Calculations on Sr2Ca6Ru [Fm-3m] with r2SCAN yield a logarithmic derivative of the magnetic moment with respect to volume of -0.31 and a hydrostatic bulk modulus of 16.0 GPa.
With r2SCAN, we obtain for Sc4C2PH [Cmcm] an E_f of -1.00 eV/atom.
Calculations on BiGaTe [Pm] with r2SCAN with spin–orbit coupling yield a SOC-corrected r2SCAN band gap of 0.48 eV.
Calculations on Ti3NbGe2C2 [P3m1] with r2SCAN yield an absorptive part ε_2 of the interband dielectric function averaged from 800 to 2500 nm of 30.
Calculations on CaCo2Si2N [I4/mmm] with r2SCAN yield an imaginary part of the interband dielectric function at 0.5 eV of 20, an imaginary part of the interband dielectric function at 0.75 eV of 15, an imaginary part of the interband dielectric function at 1 eV of 9.1, an imaginary part of the interband dielectric function at 1.25 eV of 8.7, an imaginary part of the interband dielectric function at 1.5 eV of 9.9 and an imaginary part of the interband dielectric function at 2 eV of 12.
Calculations on Li2AgI3 [Cc] with HSE06 yield a theoretical lowest direct bandgap of 4.13 eV, a theoretical E_g (with SOC) of 3.86 eV and a theoretical smallest direct gap including spin–orbit coupling (SOC) of 3.86 eV.
Calculations on Sr2Zn3In6 [P-62m] with r2SCAN yield a DOS(E_F) of 0.29 per eV per atom.
With HSE06, we obtain for Sr2CrUO6 [P21/c] a largest magnitude of the magnetisation integrated over one Cr-centred atomic sphere of 2.47 μB and a largest magnitude of the magnetisation integrated over one U-centred atomic sphere of 0.86 μB.
With r2SCAN, we obtain for Ca12Cu6Al [Im-3] an imaginary part of the interband dielectric function at 0.5 eV of 110, an imaginary part of the interband dielectric function at 0.75 eV of 61, an imaginary part of the interband dielectric function at 1 eV of 27, an imaginary part of the interband dielectric function at 1.25 eV of 15, an imaginary part of the interband dielectric function at 1.5 eV of 14 and an imaginary part of the interband dielectric function at 2 eV of 11.
With r2SCAN with spin–orbit coupling, we obtain for Li3BiO(OH)4·2H2O [P-1] a valence-band spin splitting Δ_v of 0.00 meV, a k-linear spin-splitting coefficient of the valence band of 0.00 eV Å, a conduction band spin-splitting energy of 0.00 meV and a linear spin-splitting coefficient of the conduction band of 0.00 eV Å.
With r2SCAN, we obtain for La6C2NSe3 [C2/m] an E_f of -1.47 eV/atom.
Calculations on Ni3RhAl4 [P4/mmm] with r2SCAN yield an ε_1 at 633 nm of -1.8 and an ε″(633 nm) of 7.9.